crystal & space group & case & functional & remark & result \\
\hline
H₄I₂O₂Sr & C2/m, No. 12 & neutral missing hydrogen atom (V_H), simulation box of 27 atoms & GGA-PBEsol & - & total magnetization of the cell 1 μ_B; highest spin moment of any atom 0.283 μ_B \\
F₆FrOs & R-3, No. 148 & neutral missing fluorine atom (V_F), simulation box of 24 atoms & r²SCAN & doubtful: the run may have ended in a false, metastable or unconverged electronic or spin state & total magnetization of the cell 8 μ_B; highest spin moment of any atom 2.281 μ_B \\
AlGa₂P₃ & Cm, No. 8 & neutral missing phosphorus atom (V_P) (site 3 of 6), 36-atom supercell, referenced to the pure elements & r2SCAN+D3(BJ) & doubtful: it includes the strain energy of another functional's geometry & formation energy 4.18 eV \\
Ti2NbAl9 & Immm & (001) surface, 17.2 Å film & GGA-PBEsol & - & γ_surf 1.99 J m⁻² \\
ClF₅Rb₃Rh & Cm, No. 8 & - & HLE17 & doubtful & electron effective mass 7.06 mₑ \\
ordered AlP₀.₄Sb₀.₆ & Imm2, No. 44 & - & DFT-LDA & doubtful: it includes the strain energy of another functional's geometry & ΔE_f -0.29 eV per atom \\
AlCuRhTi & F-43m, No. 216 & neutral missing copper atom (V_Cu), simulation box of 32 atoms & GGA-PBEsol & - & density of electronic states g(E) within roughly 0.4 eV on either side of the Fermi level 0.724 states/eV per atom \\
S₂Zr & Fd-3m, No. 227 & (001) surface, 7.7 Å thin film & MS-B86bl & doubtful: it includes the strain energy of another functional's geometry & γ_surf 0.41 J m⁻² \\
Ga3Al2P4Sb & Cm & - & PET-MAD-S 1.6 (machine-learned potential) & - & Debye temperature derived from elastic moduli 396.2 K \\
portlandite (CaH₂O₂) & - & neutral missing hydrogen atom (V_H), simulation box of 45 atoms & optB88-vdW & - & total magnetization of the cell 0.999 μ_B; highest spin moment of any atom 0.660 μ_B \\
Bi₂Sb₂Sc₂Te₉ & - & neutral antimony antisite on the scandium site (Sb_Sc) (site 1 of 2) in a sheet, simulation box of 30 atoms & GGA-PBEsol & doubtful & electron affinity (EA) 4.27 eV \\
ordered In₀.₅Al₀.₅S & C2/m, No. 12 & - & r²SCAN & doubtful: it includes the strain energy of another functional's geometry & ΔE_f -0.97 eV per atom \\
Mo₄ReS₈Se₂ & Cm, No. 8 & isolated sheet, 1-layer slab & HSE06+D3(BJ) & doubtful: it includes the strain energy of another functional's geometry & ΔE_f -0.73 eV per atom \\
CuGaY₂ & P4/mmm, No. 123 & gallium-site tin (Sn_Ga), substitution level 1/8 & GGA-PBEsol & - & ΔE_sub -0.19 eV \\
Zn5S4Te & I-4 & neutral Zn vacancy (next to 3 S and 1 Te), 30-atom cell & HSE & - & theoretical maximum bandgap in the neighbourhood of the Fermi energy 2.788 eV; theoretical energy separation between the highest filled and lowest empty states 0.000 eV \\
Ba₄Bi₃LiO₁₂ & Im-3m, No. 229 & - & r²SCAN & - & cell volume per atom 15.4 Å³/atom \\